Ni3O6W (R3, No. 146) by r2SCAN+U → magnetization M 0.00 μB/atom
Ag4Au2Pd4Po4Te7 (C2/m, No. 12) by r2SCAN+rVV10 → magnetization M 0.00 μB/atom
Ag2BeO4Si (P1, No. 1) by r2SCAN → magnetization M 0.00 μB/atom
Ga2S (P63/mmc) by r2SCAN+rVV10 → magnetization M 0.00 μB/atom
Ag3AuGa4Te8 (P1, No. 1) by r2SCAN+rVV10 → magnetization M 0.00 μB/atom
GeLi (Cmcm, No. 63) by PBEsol → magnetization M 0.00 μB/atom
3R-NbS2 (R3m, No. 160) by vdW-DF3-opt2 → magnetization M 0.00 μB/atom
MgTi(PO4)2 (C2/m) by r2SCAN → magnetization M 0.00 μB/atom
HfMg3N5Ta (P-1, No. 2) by HSEsol → magnetization M 0.00 μB/atom
Ba2FO4RbSi (I4/mcm, No. 140) by HSEsol → magnetization M 0.00 μB/atom
NiO3Pt (C2/m, No. 12) by r2SCAN+U → magnetization M 0.00 μB/atom
La4NiOs7 (R-3m, No. 166) by r2SCAN → magnetization M 0.00 μB/atom
CoH5Li4 (I4/m, No. 87) by r2SCAN → magnetization M 0.00 μB/atom
Nb2OSi3Zr3 (P6_3/mcm, No. 193) by r2SCAN → magnetization M 0.00 μB/atom
FeGa2O12P3 (Cmcm, No. 63) by r2SCAN+U → magnetization M 0.00 μB/atom
CaCdSb2Yb (Cmc2_1, No. 36) by r2SCAN+rVV10 → magnetization M 0.00 μB/atom
NiV2O6 (C2/m) by r2SCAN (remark: the magnetic order is undecided) → magnetization M 0.00 μB/atom
Al6PdPt2 (P-3m1, No. 164) by r2SCAN → magnetization M 0.00 μB/atom
Ag3Al10Na4Si4 (Cmmm, No. 65) by r2SCAN → magnetization M 0.00 μB/atom
Ga2HfIrLi2NbPt (R3m, No. 160) by r2SCAN → magnetization M 0.00 μB/atom
LaFe6Pd2TlSb24 (Fd-3) by PBEsol → magnetization M 0.00 μB/atom
anti-CdCl2-type CY2 by r2SCAN+D4 → magnetization M 0.10 μB/atom
Gd3O6Sc (P2_1/c, No. 14) by r2SCAN (remark: the magnetic order is undecided) → magnetization M 0.70 μB/atom
CaAg2 (Imma) by r2SCAN+rVV10 → magnetization M 0.00 μB/atom